| formula | symmetry | system | theory | result |
|---|---|---|---|---|
| HfZr4NbN6 | Cm | -1.5% biaxial strain in the (001) plane | PBEsol | mean density of states in a window of roughly ±0.4 eV centred on EF 0.332 states/eV per atom; total energy per atom referenced to zero strain 10.25 meV per atom; mean in-plane stress σ∥ (positive = tensile) -9.643 GPa |
| Hg3MgSeTe3 | #123 | - | PBEsol+D3 | calculated energy gap 0.00 eV |
| Zn2CdMg2O5 | #44 | - | vdW-DF-C09 | mean atomic volume 12.8 Å3/atom |
| SnNiO3 | #161 | - | SevenNet-l3i5 (machine-learned potential) | mean atomic volume 11.4 Å3/atom |
| Ti2V2Si3Pd | #6 | uniaxial [001] strain of +1% | r2SCAN | mean atomic volume 14.6 Å3/atom |
| Na3Cd | Fm-3m | - | LDA+SOC | calculated energy gap 0.00 eV |
| Al4CuCdO8 | #216 | - | PBE | maximum local spin moment 0.606 Bohr magnetons |
| AuTlGe | P63mc | - | PBEsol | E_f 0.11 eV/atom |